Simulation summary

r2SCAN+rVV10 gives ArYF3 in P21 (no spin) a cell volume per atom of 19.1 A^3/atom.
r2SCAN meta-GGA gives ZrAl2BaO6 in P-1 a formation energy of -3.43 eV/atom.
r2SCAN+rVV10 gives Tc2OBr2Cl4(2 0 -1) surface in C2/m a surface formation energy of 0.16 J m-2.
r2SCAN+rVV10 predicts that SnMoN2 in Ima2 has a cell volume per atom of 14.0 A^3/atom.